First-principles data

Y–Si(111) interface | r2SCAN with HSE06 band edges | n-type barrier height: 0.0934 eV | p-type barrier height: 1.03 eV [expt.: Y on Si: Schottky barrier for electrons 0.39 eV (n-type; contact is a silicide of the listed metal), Schottky barrier for holes 0.68 eV ((100) face, p-type, polycrystalline contact, I-V)]